Within WC, NiBaGe in No. 129 is found to have a N(E) within ~0.2 eV of EF of 0.730 states/eV per atom. AlRbPH in No. 186 (+3% (0001) biaxial strain, out-of-plane dimension fixed) was studied in PBEsol (remark: without LO-TO splitting), where its highest Γ-point phonon frequency equals 1625 cm-1. W2NbC2 in No. 166 was studied in r²SCAN, where its atomic volume equals 12.0 Å³ per atom. Within rev-vdW-DF2, Ga2Pd2ScBa in No. 164 is found to have a ΔHf of -0.76 eV/atom.